[r2SCAN+rVV10] monoclinic AsTeSe in #12: volume = 28.2 Å³/atom